First-principles data

Formula  Space group  Case  Theory  Work function Φ [eV]
tantalum selenide Ta2Se  P4/nmm, tetragonal  (100)-oriented surface, 8.4-Å-thick slab  PBE  4.07